DFT results

Formula; Space group; Case; Method; G_ads/G_total (ballistic, adsorbed H) [%]; Layer-resolved ballistic conductance fraction (layer 1 from the top, Si plane) [%]; Layer-resolved ballistic conductance fraction (layer 2 from the top, Ti plane) [%]; Layer-resolved ballistic conductance fraction (layer 3 from the top, Si plane) [%]; Layer-resolved ballistic conductance fraction (layer 4 from the top, Si plane) [%]; Layer-resolved ballistic conductance fraction (layer 5 from the top, Ti plane) [%]
titanium disilicide; Fddd; free-standing 0.62 nm thick (010) film, a < b < c setting, 9 atomic layers, Si-terminated on both faces with the cut 0.72 Å above the next Ti layer, ordered H adlayer of 4.9 atoms/nm² on the top face, 300 K, current along [100], projected onto atomic spheres; r²SCAN; 0.5; 1.9; 28.3; 2.6; 2.0; 20.8